Q: What does r2SCAN give for elpasolite Cs2NaScF6 in Fm-3m (no spin)?
A: The incompressibility is 41 GPa.